DFT results

gas-phase reaction Si(NEt2)4 + H2O → Si(NEt2)3(OH) + HNEt2 by ωB97M(2)//PBE0-D3(BJ) (remark: not checked against measurements) → reaction enthalpy change, ΔH_rxn (298 K) -42.6 kJ mol⁻¹
gas-phase DEA reaction SrCl2 + e⁻ → SrCl + Cl⁻ by ωB97M-V//ωB97X-D3(BJ) (remark: not checked against measurements) → 0 K thermochemical threshold energy 1.37 eV
[Pb(H2O)6]²⁺ + NH2OH ⇌ [Pb(NH2OH)(H2O)5]²⁺ + H2O in water, ligand, in any protonation state: hydroxylamine by PBE0-D3(BJ)/SMD//B3LYP-D4 with no outer waters (remark: the same calculation in ωB97M-V/SMD missed its lab check; the method's mean absolute error on like measurements is 8.8 log units) → lg K for complex formation at 25 °C 1.4
amorphous Al2O3 with 7.2 OH/nm², reaction O-H* + Hf(NMe2)4 → O-Hf(NMe2)3* + HNMe2 (Hf(NMe2)4 = tetrakis(dimethylamido)hafnium) at a full inhibitor layer of acetylacetone (enol) (bound by Hacac + OH* → C5H7O2* + H2O; 3.6 per nm²), 1.11 nm² supercell, gas pressure 10 Pa by transition-state theory on rev-vdW-DF2//r2SCAN+rVV10 (remark: not checked against measurements; from a constrained structure, not a true saddle; one patch of a glass that a learned potential made; the slab has a lower form; with estimated vibrations) → log10(r_net / s⁻¹) per site at 150 °C, competing reactions neglected -22.7, log10(r_net / s⁻¹) per site at 250 °C, competing reactions neglected -19.4, log10(r_net / s⁻¹) per site at 350 °C, competing reactions neglected -17.1
gas-phase dissociative ionization e⁻ + GaH(OtBu) → GaH + OtBu⁺ (rearranged) + 2 e⁻ by CCSD(T)//ωB97X-D3(BJ) (remark: not checked against measurements) → 0 K thermochemical threshold energy 8.40 eV
gaseous CClBr2, name: dibromochloromethyl radical by CCSD(T)//ωB97X-D3(BJ) → adiabatic ionisation potential (AIP) 7.90 eV
low-density non-crystalline InGaZnO4 (mass density 5.24 g/cm³), O atom (bonded to 1 In and 2 Ga at 1.82 to 2.07 Å), undefected host, quenched structure no. 5 by r2SCAN with semicore states (remark: such values missed their lab check; a learned potential made the glass) → ¹⁷O quadrupole coupling constant (C_Q) 5.80 MHz
Heusler Pd2HfAl (Fm-3m) by TASK (remark: not checked against measurements; the lattice has imaginary phonons at 295 K in one or more functionals) → ballistic-limit conductance per cross-sectional area, current crossing the (001) plane 0.606 ×10¹⁵ S/m², ballistic-limit conductance per cross-sectional area, current crossing the (110) plane 0.691 ×10¹⁵ S/m², ballistic-limit conductance per cross-sectional area, current crossing the (111) plane 0.744 ×10¹⁵ S/m², ⟨G/A⟩ in the ballistic limit, averaged over all plane normals 0.690 ×10¹⁵ S/m²
periodic bulk crystal of InF3 (R-3c), etch reaction InF3(s) + Hhfac(g) → InF2(hfac)(g) + HF(g) by ωB97M-V//r2SCAN+rVV10 (remark: only r2SCAN+rVV10 has a lab check's verdict) → overall reaction energy per atom removed 2.68 eV
Ag_n cluster (n = 6) on a 4H-SiC(0001) slab with all top Si atoms singly H-terminated, no reaction with the surface by r2SCAN+rVV10 (remark: this method missed its lab check; a larger cell may hold a lower, longer shape) → energy of the heaped or upright form less the flat-lying form -0.03 eV
Σ25 (710)[001] symmetric tilt grain boundary in fcc Cu by r2SCAN + Landauer transport (remark: this method missed its lab check; a lower structure may exist) → area-normalized resistance 0.0834 fΩ m², mean probability of electron backscattering at the interface 8.55 %, Landauer conductance per unit area 1.026 ×10¹⁵ S/m²
gaseous PClBr2, name: dibromochlorophosphine by PBE0-D3(BJ)//ωB97X-D3(BJ) (remark: not checked against measurements) → adiabatic ionisation potential (AIP) 9.31 eV, vertical EA 0.26 eV, adiabatic electron affinity 1.71 eV, VDE (anion) 3.67 eV
the gas-phase dissociative ionization e⁻ + RuS2 → RuS + S⁺ + 2 e⁻ by r2SCAN-D4//ωB97X-D3(BJ) (remark: not checked against measurements; a ground state's spin is unsure) → 0 K thermochemical threshold energy 14.37 eV
the gas-phase dissociative electron attachment e⁻ + Zr(O)H2 → ZrH2⁻ + O by B2GP-PLYP-D3(BJ)//ωB97X-D3(BJ) (remark: not checked against measurements; spin-contaminated) → 0 K thermochemical threshold energy 7.47 eV
an isolated pair of neutral Zn and Ta atoms, lowest electronic state found, head-on collision, by centre-of-mass energy by scalar-relativistic ωB97M-V (remark: not checked against measurements) → apsis of the collision at 300 eV 0.870 Å, apsis of the collision at 1000 eV 0.654 Å, apsis of the collision at 3000 eV 0.4784 Å
gaseous IrH, name: iridium monohydride by binary-encounter-Bethe (BEB) theory on Hartree-Fock orbitals with an ωB97M-V threshold (remark: not checked against measurements; Hartree-Fock's electronic state may differ from DFT's) → total ionisation cross section σ_ion for 70 eV electrons 7.48 Å², total ionisation cross section σ_ion for 100 eV electrons 7.15 Å², total ionisation cross section σ_ion for 200 eV electrons 5.64 Å², total ionisation cross section σ_ion for 500 eV electrons 3.32 Å², total ionisation cross section σ_ion for 1000 eV electrons 2.02 Å²
a-InGaZnO (In:Ga:Zn = 4:1:1), interstitial H (charge 0; as H on metal; nearest metals Zn at 1.8 Å, Zn at 2.3 Å, Zn at 2.3 Å, Ga at 2.3 Å and Ga at 2.5 Å) by HSE06 on r2SCAN geometries (remark: not checked against measurements; a learned potential made the glass; the structure isn't a minimum in HSE06; this form is never the stable one in HSE06) → standard deviation of the full EPR spectrum due to In, Ga and H hyperfine splittings 17.4 mT, square root of the second central moment of the full EPR spectrum due to In, Ga and H hyperfine interactions without the nucleus contributing most 3.2 mT, spin participation number divided by the number of atoms in the cell (N ≈ 170) 0.030
freestanding Hf0.5Zr0.5O2 membrane with (110) faces and 6 cation layers, derived from the tetragonal P42/nmc polymorph, alternating Hf/Zr planes, 2 F substituting for each of 1 O per 26 Å² per side, indexed to a 3.6 × 3.6 × 5.2 Å cell by PBEsol on r2SCAN+rVV10 geometries (remark: not checked against measurements; it may have no barrier to the lower form; only metastable) → specific surface energy (mean of both faces, relative to the crystal and free HF and H2O at 0 K) 0.3 J/m², ΔE vs. bulk m-phase (P21/c) and free HF and H2O at 0 K 195.6 meV per cation, ΔE_rxn per O exchanged for 2 F (clean-slab reference, HF consumed, H2O formed, negative if favored) -2.515 eV, magnitude of the vacuum-level step across the film 0.05 eV
Cl-passivated Si(111) slab, one Cl per top Si atom, with 10.4 Cl per square nanometre adsorbed on it, reaction 1/2 Cl2(g) → Cl(surface), surface area of 1.15 nm² per cell by r2SCAN+rVV10 (remark: this method missed its lab check on metals; a rebuilt layer, which a real surface needn't reach) → mean energy of reaction for building up this coverage from zero -1.49 eV, mean energy of reaction for raising the coverage from 6.9 per nm² to this value -1.96 eV
gas-phase ion-pair formation e⁻ + SiMe3(NC4H8) → SiMe2(NC4H8)⁺ + CH3⁻ + e⁻, ligand: pyrrolidino by ωB97M-V//ωB97X-D3(BJ) (remark: not checked against measurements) → 0 K thermochemical threshold energy 9.07 eV
vapor-phase conversion of SiH2(CH3)2 and OH into SiH2(CH2)(CH3) and H2O by an abstraction mechanism by transition-state theory with Eckart tunneling on ωB97M-V//ωB97X-D3(BJ) → log10 of the high-pressure-limit rate constant (cm³ molecule⁻¹ s⁻¹) at 100 °C -12.8, log10 of the high-pressure-limit rate constant (cm³ molecule⁻¹ s⁻¹) at 200 °C -12.6, log10 of the high-pressure-limit rate constant (cm³ molecule⁻¹ s⁻¹) at 300 °C -12.5, log10 of the high-pressure-limit rate constant (cm³ molecule⁻¹ s⁻¹) at 400 °C -12.4
Mg-Nb co-doped wurtzite GaN with 4.17% Mg and 2.08% Nb on the cation sites, zero external stress, single Ga45Mg2NbN48 SQS cell, lowest-lying free (unconstrained) switching path found, 48-f.u. cell by HSE06 on r2SCAN+rVV10 geometries (remark: not checked against measurements) → transition-state energy for polarization switching, relative to the initial polar state 106.5 meV per formula unit
reaction H2* → 2 H* on Ru(0001) precovered with 2.0 tmm per nm², 1.02 nm² cell, tmm: trimethylenemethane by harmonic transition-state theory on optB88-vdW//rev-vdW-DF2 (remark: the same calculation in rev-vdW-DF2 missed its lab check on clean surfaces' barriers) → log10 of the reverse rate constant in s⁻¹ at 300 °C, per site at unit coverages 7.2, log10 of the reactive uptake coefficient at 300 °C, excluding site blocking by the layer 0.0
iridium–bismuth neutral-atom pair in isolation, lowest electronic state found, relative to the separated-atom limit by scalar-relativistic r2SCAN (remark: not checked against measurements) → E_int at R = 0.45 Å 8285.2 eV, E_int at R = 0.5 Å 5764.7 eV, E_int at R = 0.6 Å 3030.4 eV, E_int at R = 0.7 Å 1712.0 eV, E_int at R = 0.8 Å 1008.6 eV, E_int at R = 0.9 Å 615.3 eV
gas-phase ion-pair dissociation e⁻ + IrOF2 → IrF2⁺ + O⁻ + e⁻ by r2SCAN-D4//ωB97X-D3(BJ) (remark: not checked against measurements) → 0 K thermochemical threshold energy 13.47 eV
borophosphosilicate glass (Si28B6P4O75, B:P:Si = 3:2:14), one H2 molecule, site of lowest insertion energy in one supercell, nearest atom of the unperturbed glass 3.06 Å from its center, tightest contact H–O 2.73 Å by r2SCAN+rVV10 (remark: not checked against measurements; the glass is a bond-switching model) → solution energy (relative to the free gas, negative if bound) -0.16 eV, E_sol(with ZPE) − E_sol(without ZPE) 0.06 eV
additional O atom in a-Al60Ti40, in one cell, at the most stable site, with nearby atoms Ti 1.95, Ti 1.95, Ti 1.98, Ti 2.16, Ti 2.19 Å away, without zero-point energy by DFT (r2SCAN) (remark: not checked against measurements; a learned potential made the glass) → ΔE_sol per atom from triplet O2(g) at the lowest-energy site -4.95 eV
reaction of [Zn(H2O)6]²⁺ with NCS⁻ in water to give [Zn(NCS)(H2O)5]⁺ and H2O, ligand, in any protonation state: thiocyanate by PBE0-D3(BJ)/SMD//B3LYP-D4 with 12 explicit outer waters (remark: the same calculation in ωB97M-V/SMD missed its lab check; the method's mean absolute error on like measurements is 2.2 log units) → lg K for complex formation at 25 °C 3.7
Mg,Ta-codoped polar orthorhombic HfO2 (Pca2₁) with 6.25% Mg and 12.5% Ta on the cation sites, fully relaxed, one Hf26Ta4Mg2O64 special quasirandom structure (SQS), single-domain, x_1 along the long axis and x_3 along P, with P referenced to fluorite by DFT-LDA (remark: not checked against measurements) → d33 -2.5 pm/V, d31 -2.4 pm/V, d32 -1.8 pm/V, d15 -1.9 pm/V, d24 7.7 pm/V, effective thin-film piezoelectric constant d33,f, clamped in plane, along c -3.86 pm/V
one added water molecule (whole or as two hydroxyls) in amorphous Ga-Zn oxide (Ga:Zn = 1:1), at a site beside a void where it rests at charge 0 as two hydroxyls, with O bonded to Ga at 1.85 Å, Zn at 1.99 Å, Zn at 2.49 Å, and O bonded to Ga at 1.98 Å, Zn at 2.01 Å, Zn at 2.09 Å by hybrid DFT (HSE06) (remark: a learned potential made the glass; not checked against measurements, and a related check on crystals missed; one site in one model; includes a lasting rearrangement of the glass) → energy difference ΔE (two hydroxyls minus intact molecule) -0.26 eV
clean W(110) surface, reaction HfCp(NMe2)3 → C11H22HfN3* + H* (by C-H scission; HfCp(NMe2)3 = (cyclopentadienyl)tris(dimethylamido)hafnium) at a full inhibitor layer of 2,2,6,6-tetramethyl-3,5-heptanedione (enol) (bound by Hthd → C11H19O2* + ½ H2; 1.3 per nm²), 1.48 nm² supercell, gas pressure 10 Pa by transition-state theory on r2SCAN+rVV10 (remark: not checked against measurements; with estimated vibrations) → Arrhenius E_a of the reaction from the adsorbed state at 250 °C 0.91 eV, log10 of the frequency factor for reaction of the adsorbed molecule in s⁻¹ at 250 °C 8.2, log10 of the rate constant from the adsorbed state in s⁻¹ at 250 °C -0.6, log10 of the fraction of impinging molecules that react at 250 °C -13.2
amorphous indium gallium oxide with an atomic In:Ga ratio of 1:5, Ga atom (bonded to 4 O at 1.81 to 1.89 Å), undefected host, quenched structure no. 1 by r2SCAN with semicore states (remark: such values missed their lab check; a learned potential made the glass) → ⁷¹Ga QCC (C_Q) 25.8 MHz